Task: estimate the DFT-r2SCAN result for K4SnAs2F14 (space group P-1).
Answer: formation enthalpy -2.75 eV/atom

Task: estimate the DFT-r2SCAN result for LaCdSbO (space group No. 129).
Answer: E_above_hull 0.0 meV atom⁻¹, cohesive energy (E_coh) 4.52 eV/atom, ρ_calc 6.98 g/cm3 and heat of formation with spin-orbit effects included -1.919 eV/atom

Q: What does DFT-r2SCAN give for Ni₄Cu₃ (space group No. 139)?
A: The G is 81.8 GPa, the Young modulus is 215 GPa, the Poisson's coefficient ν is 0.31, the ρ_calc is 9.26 g/cm3, the B is 192 GPa and the A_U is 1.0.

Task: estimate the DFT-r2SCAN result for Ni3Cu (space group I4/mmm).
Answer: magnetic moment 0.44 Bohr magnetons per atom

Task: estimate the r²SCAN+rVV10 result for Ag₂MgGaSe₄ (space group No. 82).
Answer: atomic volume 25.2 Å³/atom

Q: What does r²SCAN+rVV10 shifted to the HSE06 gap give for C₂H₁₃B₁₁KNO (space group No. 12)?
A: The photon energy at which the direct absorption coefficient reaches 1 μm⁻¹ is 6.27 eV, the theoretical onset energy in excess of the band gap E_g is 0.19 eV, the photon energy at which the direct absorption coefficient reaches 10 μm⁻¹ is 6.33 eV, the direct optical absorption coefficient α at λ = 589 nm is 0.00 per μm and the ideal solar conversion efficiency of a 0.5 micron thick PV cell without phonon-assisted absorption is 0.0 %.

Task: estimate the DFT-r2SCAN result for TaNb₂W₂ (space group No. 63).
Answer: mean Bader effective charge Q_B of Ta 0.49 e, mean Bader effective charge Q_B of Nb 0.51 e and mean Bader effective charge Q_B of W -0.75 e

Q: What does DFT-r2SCAN give for Sc₂Zn₂Ga (space group No. 65)?
A: The second-order elastic constant C11 is 178 GPa, the second-order elastic constant C12 is 57.2 GPa, the second-order elastic constant C13 is 51.7 GPa, the second-order elastic constant C22 is 147 GPa, the second-order elastic constant C23 is 58.7 GPa and the second-order elastic constant C33 is 113 GPa.

Q: What does DFT-r2SCAN give for LaRu₂Ge₂ (space group No. 139)?
A: The absorptive part of the interband relative permittivity at 0.5 eV is 23, the absorptive part of the interband relative permittivity at 0.75 eV is 31, the absorptive part of the interband relative permittivity at 1 eV is 20, the absorptive part of the interband relative permittivity at 1.25 eV is 13, the absorptive part of the interband relative permittivity at 1.5 eV is 12 and the absorptive part of the interband relative permittivity at 2 eV is 18.

Q: What does DFT-r2SCAN give for Mg₂PdSn₂ (space group No. 12)?
A: The number of 4d electrons per palladium atom in filled states is 9.5, the band center ε_4d − E_F of occupied Pd states is -3.67 eV, the number of 5s electrons per tin atom in filled states is 1.5, the band center ε_5s − E_F of occupied Sn states is -7.60 eV, the number of 5p electrons per tin atom in filled states is 3.3 and the band center ε_5p − E_F of occupied Sn states is -3.03 eV.

Task: estimate the DFT-r2SCAN result for Ca₂HgPb (space group No. 225).
Answer: E_above_hull 0.0 meV atom⁻¹, cohesive energy (E_coh) 2.57 eV/atom, ρ_calc 7.11 g/cm3 and heat of formation with spin-orbit effects included -0.741 eV/atom

Task: estimate the r²SCAN+rVV10 result for BaBe₂SnCl₈ (space group No. 148).
Answer: energy spacing of the two uppermost valence bands 0.83 eV

Q: What does DFT-r2SCAN give for Cs2NpNb3O12 (space group R-3m)?
A: The average Bader volume per Cs atom is 38.1 Å^3, the average Bader volume per Np atom is 13.1 Å^3, the average Bader volume per Nb atom is 8.9 Å^3 and the average Bader volume per O atom is 15.2 Å^3.

Q: What does r²SCAN+rVV10 give for La4CBi2 (space group I4/mmm)?
A: The worst-axis ρ_0λ is 27.4 ×10⁻¹⁶ Ω m².

Q: What does r²SCAN+rVV10 give for Ba₂PdPtBi₄ (space group No. 38)?
A: The intensity reflection coefficient at 450 nm is 41 %, the intensity reflection coefficient at 550 nm is 44 %, the intensity reflection coefficient at 633 nm is 50 % and the intensity reflection coefficient at 650 nm is 50 %.

Task: estimate the r²SCAN+rVV10 result for Y8Sn3Te4S (space group R-3m).
Answer: theoretical E_g^SOC 0.00 eV

Q: What does r²SCAN+rVV10 give for KTlRuCl₆ (space group No. 5)?
A: The average Bader volume per K atom is 22.1 Å^3, the average Bader volume per Tl atom is 32.5 Å^3, the average Bader volume per Ru atom is 12.6 Å^3 and the average Bader volume per Cl atom is 29.9 Å^3.

Q: What does DFT-r2SCAN give for Pt₂Cu₃ (space group No. 12)?
A: The CIE L* is 83, the CIE 1976 a* coordinate is 1, the b* (CIELAB color) is 4 and the CIELAB chroma C* is 4.

Q: What does DFT-r2SCAN give for W₃Cr₁₃ (space group No. 38)?
A: The atomic volume is 13.4 Å³/atom.

Task: estimate the DFT-r2SCAN result for Ta4FeGe (space group P4/mcc).
Answer: average Bader volume per Ta atom 16.5 Å^3, average Bader volume per Fe atom 14.3 Å^3 and average Bader volume per Ge atom 17.7 Å^3

Q: What does DFT-r2SCAN give for Mg₈In₂Sn (space group No. 12)?
A: The hyperbolic bandwidth is 0.00 eV and the average interband ε₂ between 800 and 2500 nm is 63.

Q: What does DFT-r2SCAN give for Ta₂Co₂AlSb (space group No. 122)?
A: The second-order elastic constant C11 is 345 GPa, the second-order elastic constant C12 is 106 GPa, the second-order elastic constant C13 is 104 GPa, the second-order elastic constant C33 is 338 GPa, the second-order elastic constant C44 is 96.4 GPa and the second-order elastic constant C66 is 97.5 GPa.

Task: estimate the r²SCAN+rVV10 result for RbLi2Au2Sb2 (space group R-3m).
Answer: small-sphere absorption in water over the 400–700 nm range 22 μm²/μm³ and small-sphere absorption in water over the 700–1350 nm range 6.8 μm²/μm³

Task: estimate the r²SCAN+U result for Ca₈Fe₅W₃O₂₄ (space group No. 2).
Answer: second-order elastic constant C11 269 GPa, second-order elastic constant C12 111 GPa, second-order elastic constant C13 107 GPa, second-order elastic constant C22 268 GPa, second-order elastic constant C23 111 GPa and second-order elastic constant C33 284 GPa

Q: What does r²SCAN+rVV10 give for La₆Au₂PN (space group No. 14)?
A: The DOS at E_F is 0.69 per eV per atom.

Task: estimate the DFT-r2SCAN result for MgRu₆Si₅ (space group No. 71).
Answer: absorptive part of the interband relative permittivity at 0.5 eV 34, absorptive part of the interband relative permittivity at 0.75 eV 9.1, absorptive part of the interband relative permittivity at 1 eV 4.2, absorptive part of the interband relative permittivity at 1.25 eV 2.6, absorptive part of the interband relative permittivity at 1.5 eV 3.1 and absorptive part of the interband relative permittivity at 2 eV 7.1

Q: What does DFT-r2SCAN give for KGaAsH (space group No. 156)?
A: The r²SCAN energy gap without spin-orbit interaction is 1.51 eV.

Q: What does DFT-r2SCAN give for Y₃GaSi₃ (space group No. 44)?
A: The λ_dip (reflectance) is 410 nm and the reflectance at the dip minimum is 41 %.

Task: estimate the r²SCAN+U result for MnV₂O₆ (space group No. 15).
Answer: electron band mass 4.90 m_0

As measured, AlF3 (R-3c) has a formation enthalpy of -1504 kJ/mol (298 K).
Q: What does DFT-r2SCAN give for AlF₃ (space group No. 204)?
A: The formation enthalpy is -3.87 eV/atom.

Task: estimate the DFT-r2SCAN result for Sr₂CaAlGe₂ (space group No. 72).
Answer: plasma frequency 1.88 eV, v_F,rms 3.30 ×10⁵ m/s, product of resistivity and mean free path 49.2 ×10⁻¹⁶ Ω m², minimum plasma frequency 1.50 eV, ω_p,max 2.17 eV and figure of merit ρλ along the optimal transport axis 37.7 ×10⁻¹⁶ Ω m²

Task: estimate the DFT-r2SCAN result for Ta₄W₃Pt (space group No. 47).
Answer: hyperbolic bandwidth 0.00 eV and average interband ε₂ between 800 and 2500 nm 51